Simulation summary

Al substitution for Si at the (113) TB of C54 TiSi2, one solute atom per 0.72 nm², with a the shortest axis and c the longest by RPBE (remark: not checked against measurements) → E_seg,min (from a substitutional site in bulk TiSi2, negative if bound) -0.64 eV